Calculated properties

When AgBr₂K in P4/mmm is calculated with DFT (PBEsol), the Debye temperature from elastic wave velocities is 163.0 K.
We ran DFT-LDA on BeLiSb in P4/nmm and found that its Debye temperature from elastic wave velocities is 301.1 K.
When Na4HI3 in Pm-3m is calculated with DFT-LDA, the Debye temperature from elastic wave velocities is 194.8 K.
When TiTaW2 in P4mm is calculated with DFT (PBEsol), the Debye temperature from elastic wave velocities is 292.3 K.
We ran DFT (PBEsol) on ClFNa₂ in P4/mmm and found that its Debye temperature from elastic wave velocities is 363.1 K.
We ran DFT (PBEsol) on rhombohedral Al₄C₃ and found that its Debye temperature from elastic wave velocities is 904.8 K.
We ran DFT (PBEsol) on hexagonal close-packed Mg and found that its Debye temperature from elastic wave velocities is 390.3 K. Experimentally, it has a Debye temperature of 405 K (hcp).
When C₂MoTa in P6̄m2 is calculated with r2SCAN meta-GGA, the Debye temperature from elastic wave velocities is 607.8 K.